Computed values

| Formula | Symmetry | Method | Formation energy per atom [eV atom⁻¹] |
|---|---|---|---|
| Sr3CaGe4 | Cm | MACE-MPA-0 (machine-learned potential) | -0.64 |